DFT (r2SCAN) run on RbBrF6 (space group R-3m) finished: bulk over shear modulus = 2.31, longitudinal sound speed = 2.86 km/s, transverse sound speed = 1.50 km/s, mean sound speed = 1.68 km/s, Debye temperature = 196 K, minimum lattice thermal conductivity = 0.50 W/(m K)
DFT (r2SCAN) run on AgZnF6 (space group R-3) finished: bulk over shear modulus = 1.22, longitudinal sound speed = 3.65 km/s, transverse sound speed = 2.28 km/s, mean sound speed = 2.52 km/s, Debye temperature = 320 K, minimum lattice thermal conductivity = 0.84 W/(m K)
DFT (r2SCAN) run on Y4Ge5Si2 (space group P2/m) (remark: metallic, and in good metals electrons carry most of the heat) finished: bulk over shear modulus = 1.76, longitudinal sound speed = 5.09 km/s, transverse sound speed = 2.90 km/s, mean sound speed = 3.22 km/s, Debye temperature = 348 K, minimum lattice thermal conductivity = 0.80 W/(m K)
DFT (r2SCAN) run on LaCuAl4 (space group Cmcm) (remark: metallic, and in good metals electrons carry most of the heat) finished: bulk over shear modulus = 1.40, longitudinal sound speed = 5.95 km/s, transverse sound speed = 3.60 km/s, mean sound speed = 3.98 km/s, Debye temperature = 446 K, minimum lattice thermal conductivity = 1.0 W/(m K)